First-principles data

- SrAg2Hg (Cmcm), (001) surface, 3.8 Å film: PET-OMAD-S (machine-learned potential) surface energy γ 0.8 J m⁻²
- orthorhombic CoNiGeSi (Pmm2, no. 25): WC density of states within about 0.2 eV of the Fermi energy 0.541 states/eV per atom, average electron speed at the Fermi level 3.051 10⁵ m/s
- monoclinic K₄AgAuSb₂ (C2/m, no. 12): HSE06@PBE theoretical band-gap energy 1.6 eV
- monoclinic CsGaTe₂ (C2/c, no. 15), V_Cs⁰ (10-fold site), 32-atom supercell, referenced to the pure elements: GGA-PBEsol defect formation enthalpy ΔHf 2.9 eV